Simulation summary

orthorhombic AlInCu in No. 46 was studied in DFT (r2SCAN), where its density of states within about 0.4 eV of the Fermi level equals 0.326 states/eV per atom.

A (100)-oriented surface of tetragonal InCuMg₂S₄ in No. 121 (film thickness 5.6 Å) was studied in r²SCAN+D4, where its electron affinity equals 3.7 eV.